Simulation summary

At the r²SCAN+U level, GaVO3 (C2/c) shows a ΔEf of -2.4 eV/atom.
According to r²SCAN+rVV10, B1 Ge1 O5 P1 (P-1) has a ΔEf of -2.2 eV/atom.
At the r2SCAN level, BeZrTe (P-3m1) shows a ΔEf of -0.5 eV/atom.
At the r2SCAN level, magnesium selenide (P-62m) shows a ΔEf of -1.2 eV/atom. In experiments on MgSe (NaCl type (B1), Fm-3m), the formation enthalpy is -272 kJ/mol (298 K).